1. baddeleyite-type HfO2, N at the O position neighboring Zr at the Hf position, charge +2, spin 1/2, on the O site with 3 Hf at a mean 2.08 Å, about C1 symmetry, nucleus: Hf with 7 O at 2.06 to 2.28 Å, 3.09 Å from the atom with the most spin: r2SCAN on HSE06 geometries (remark: the isotropic part lacks core polarization) isotropic hyperfine coupling constant of ¹⁷⁷Hf 18.2 MHz, ¹⁷⁷Hf anisotropic hyperfine parameter b (A∥ = a + 2b) 1.54 MHz